DFT results

Crystal  Symmetry  experiment  Theory  Largest atomic moment [μB]  Magnetisation [T]  Lead of parallel spins over the best other order [meV per magnetic atom]
manganese(II) bromide  I-42d, tetragonal  MnBr2 (trigonal, P-3m1): ordered moment = 5 μB (for Mn, 1.35 K)  r2SCAN+U+rVV10  4.41  0.00  -39.9